Computed values

compound, space group, theory, result
Y2AgGe2, P4/mbm, DFT (r2SCAN), quadrupole coupling size (Ge) 57.5 MHz; highest NQR line (Ge) 9.57 MHz
SrCuZn, C2/m, DFT (r2SCAN), reflectance (450 nm) 51 %; reflectance (550 nm) 66 %; reflectance (633 nm) 66 %; reflectance (650 nm) 67 %
Rb2Yb2BiP, P4mm, r2SCAN+rVV10, electron effective mass 0.72 electron masses
Ag3Te, Pm-3m, DFT (r2SCAN), interband ε2 (3 eV) 10; interband ε2 (5 eV) 5.3
MoPd2Au, P4/mmm, DFT (r2SCAN), interband ε2 (0.5 eV) 80; interband ε2 (0.75 eV) 48; interband ε2 (1 eV) 39; interband ε2 (1.25 eV) 32; interband ε2 (1.5 eV) 29; interband ε2 (2 eV) 21
Mg2Ag6Zn, P4_2/mnm, DFT (r2SCAN), field gradient Vzz (Mg) -0.10 ×10²¹ V/m²; field gradient's asymmetry (Mg) 0.78; quadrupole coupling size (Mg) 0.476 MHz; highest NQR line (Mg) 0.131 MHz; field gradient Vzz (Zn) 1.56 ×10²¹ V/m²; field gradient's asymmetry (Zn) 0.14
BaSr2Cr2O8, C2, r2SCAN+U, Curie temperature 19 K; mean field temperature 45 K; Curie Weiss temperature 45 K; magnon bandwidth 43 meV; spin wave stiffness 44 meV Å²; exchange stiffness 0.19 pJ/m
Na2Pb3PaSe6, C2/m, r2SCAN+rVV10, formation energy -1.11 eV per atom
La3NSe3, C2/m, r2SCAN+rVV10, "electrons per atom (filled shells, Se 4p) 4.6; band centre from the valence band top (filled shells, Se 4p) -2.04 eV"
Ag12In3Sn, P4/mmm, DFT (r2SCAN), absorption of a small sphere in water (400 to 700 nm) 20 μm²/μm³; absorption of a small sphere in water (700 to 1350 nm) 1.5 μm²/μm³
GdIrH6, R-3m, DFT (r2SCAN), distance to the next valence band of its spin 0.01 eV
3R-tantalum disulfide, -, DFT (r2SCAN), mean spins with what they induce (Ta) 1.08 μB